Calculated properties

With r²SCAN, we obtain for full-Heusler Ni2MnAl(100) (MnAl termination above 2 Ni) a WF of 4.17 eV.

With r²SCAN, we obtain for cubic ScHfCoIr(111) (F-43m) (Sc termination above Ir) a WF of 2.85 eV.

Calculations on orthorhombic Pd3Be(010) (Cmcm) (Pd termination above 2 Pd) with r²SCAN yield a WF of 4.80 eV.

With r²SCAN, we obtain for the (01-12) surface of CuTi2S4 (R-3m) (ending in S over S and Cu) a WF of 4.86 eV.